Ca₂Al₂Se₅ (Ima2, No. 46) by HSE => theoretical electronic band gap 1.51 eV
SrMnRhP₂ (I4̄m2, No. 119) by PET-OMat-S (machine-learned potential) => C44 33.03 GPa, ν_VRH 0.271, aggregate compressional wave velocity V_P 4.746 km s⁻¹, polycrystalline shear wave velocity 2.659 km s⁻¹, elastic Debye temperature θ_D 336.8 K
ordered In₀.₅Al₀.₂₅Ga₀.₂₅S (Cm, No. 8), +1% isotropic strain within the (010) plane by r²SCAN => elastic strain energy 1.117 meV atom⁻¹, average in-plane stress (σ_xx + σ_yy)/2 (tensile > 0) 0.733 GPa
YAgCu (I4mm) by GGA-PBEsol => electrical resistivity at 300 K 13.1 μΩ-cm
HfSnPt₂Se₈ (P2/m, No. 10), +2.4% uniaxial deformation along [100] by DFT-LDA => elastic strain energy 3.215 meV atom⁻¹, axial stress under uniaxial loading (tensile positive) 1.971 GPa
In4S2Te3Se (P1) by HSE => theoretical smallest valence-to-conduction band gap at the same k-point 1.889 eV
Nb4TaC2N3 (P-6m2) by r²SCAN => mean atomic volume 11.1 Å3/atom
Ga2Al2PSb3 (P3m1) by GGA-PBEsol => polycrystalline shear modulus in the Voigt-Reuss-Hill approximation 31.93 GPa, E_Hill 80.97 GPa, C11 104.3 GPa, C12 39.59 GPa, C13 28.12 GPa, C33 122.8 GPa
La₃Zn₂ (I4/mmm, No. 139) by MACE-MPA-0 (machine-learned potential) (remark: without LO-TO splitting) => highest-frequency Γ mode without LO–TO splitting 111 cm⁻¹
discandium carbide (R3̄m, No. 166) by DFT-LDA => mean atomic volume 16.8 Å3/atom
CaGaAlSe₂S₂ (P2₁, No. 4), -1.6% isotropic strain within the (010) plane by r²SCAN => theoretical electronic band gap 1.63 eV
CaYSe₂ (P4/mmm, No. 123) by GGA-PBEsol => DOS near E_F (about ±0.2 eV) 0.295 states/eV per atom, average Fermi velocity 7.929 10⁵ m/s, polycrystalline shear modulus in the Voigt-Reuss-Hill approximation 43.08 GPa, E_Hill 107.2 GPa, C11 123.1 GPa, C12 70.80 GPa
NaCaSb (F4̄3m, No. 216) by DFT-LDA => mean atomic volume 31.0 Å3/atom
MgV₂Ga₄ (I4/mmm, No. 139) by PET-OMAD-S (machine-learned potential) => frequency of the lowest Γ-point optical mode (negative values denote imaginary frequencies) 115.1 cm⁻¹
SnIn₄Te₇ (P3̄m1, No. 164) by OFR2 (remark: doubtful: it includes the strain energy of another functional's geometry) => heat of formation -0.32 eV per atom
MgRuAgSi (F4̄3m, No. 216) by GGA-PBEsol => mean atomic volume 14.3 Å3/atom
Mg2Hg3O5 (I4/mmm) by DFT-LDA => DOS near E_F (about ±0.2 eV) 0.282 states/eV per atom
Lu2Ru3Pt (R-3m), on the lattice of La2Ru3Pt by HSE => DOS near E_F (about ±0.2 eV) 0.408 states/eV per atom
MgScCu₂Ag₂ (Imm2, No. 44) by r2SCAN-L => DOS near E_F (about ±0.4 eV) 0.522 states/eV per atom, ΔE_mix vs. F4̄3m MgScCu₄ and F4̄3m MgScAg₄ 42.52 meV atom⁻¹
NaAg₅Po₂F₂ (I4/mmm, No. 139) by r²SCAN => mean atomic volume 20.5 Å3/atom
Ca2Zn3 (P-3m1) by r²SCAN => DOS near E_F (about ±0.2 eV) 0.595 states/eV per atom, ħω_p (directional average) 5.179 eV, intraband plasma frequency ω_p (E ∥ ab) 5.633 eV, orientation-averaged ρλ product 13.86 10⁻¹⁶ Ω m², (ρλ)_ab 12.46 10⁻¹⁶ Ω m², c-axis resistivity–mean free path product 17.89 10⁻¹⁶ Ω m²
NbTaCo (Imma, No. 74), keeping the NbTaV lattice by r²SCAN (remark: without LO-TO splitting) => highest-frequency Γ mode without LO–TO splitting 272 cm⁻¹
In₂TeMoO₈ (Cmmm, No. 65) by GGA-PBEsol => bulk modulus B_0 156 GPa
CsSnTe₃ (P1̄, No. 2) by GGA-PBEsol => heat of formation -0.46 eV per atom